{"formula": "Nb2GeSiSb2", "sg": "P-4m2", "xc": "r2SCAN meta-GGA", "nearest neighbours (Ge–Si) [Å]": 2.61, "nearest neighbours (Nb–Ge) [Å]": 2.72, "nearest neighbours (Nb–Sb) [Å]": 2.86}
{"formula": "ScCuAuAl", "sg": "F-43m, #216", "xc": "r2SCAN meta-GGA", "nearest neighbours (Cu–Al) [Å]": 2.76, "nearest neighbours (Sc–Au) [Å]": 2.76, "nearest neighbours (Sc–Cu) [Å]": 2.76}
{"formula": "(H3O)Br·2H2O", "sg": "P1, #1", "xc": "r2SCAN+rVV10", "nearest neighbours (O–H) [Å]": 0.98, "nearest neighbours (H–Br) [Å]": 2.05}
{"formula": "Rb2PbZnF6", "sg": "Fm-3m", "xc": "r2SCAN meta-GGA", "nearest neighbours (Zn–F) [Å]": 2.03, "nearest neighbours (Pb–F) [Å]": 2.40, "nearest neighbours (Rb–F) [Å]": 3.14}
{"formula": "CaGa8", "sg": "I4/mmm", "xc": "r2SCAN meta-GGA", "nearest neighbours (Ga–Ga) [Å]": 2.70, "nearest neighbours (Ca–Ga) [Å]": 3.11}
{"formula": "Cr2NiIr8", "sg": "C2/m", "xc": "r2SCAN meta-GGA", "nearest neighbours (Cr–Ir) [Å]": 2.62, "nearest neighbours (Ir–Ir) [Å]": 2.65, "nearest neighbours (Ni–Ir) [Å]": 2.68}
{"formula": "Fr2PtP2", "sg": "Cmcm, #63", "xc": "r2SCAN+rVV10", "nearest neighbours (P–P) [Å]": 2.18, "nearest neighbours (Pt–P) [Å]": 2.40, "nearest neighbours (Fr–Pt) [Å]": 3.56, "nearest neighbours (Fr–P) [Å]": 3.59}
{"formula": "Dy2Tl", "sg": "Pmmn", "xc": "r2SCAN meta-GGA", "nearest neighbours (Dy–Tl) [Å]": 3.05, "nearest neighbours (Dy–Dy) [Å]": 3.18}
{"formula": "Sc6Rh2Au", "sg": "Immm, #71", "xc": "r2SCAN meta-GGA", "nearest neighbours (Sc–Rh) [Å]": 2.56, "nearest neighbours (Sc–Au) [Å]": 2.88}
{"formula": "CeAu2Br6", "sg": "C2/c, #15", "xc": "r2SCAN+rVV10", "nearest neighbours (Au–Br) [Å]": 2.43, "nearest neighbours (Ce–Br) [Å]": 2.67}
{"formula": "KTlV2Br8", "sg": "R-3, #148", "xc": "r2SCAN+U+rVV10", "nearest neighbours (V–Br) [Å]": 2.36, "nearest neighbours (K–Br) [Å]": 3.30, "nearest neighbours (Tl–Br) [Å]": 3.58}
{"formula": "Zr2Pt9Al", "sg": "P4/mmm, #123", "xc": "r2SCAN meta-GGA", "nearest neighbours (Pt–Al) [Å]": 2.76, "nearest neighbours (Pt–Pt) [Å]": 2.76, "nearest neighbours (Zr–Pt) [Å]": 2.82}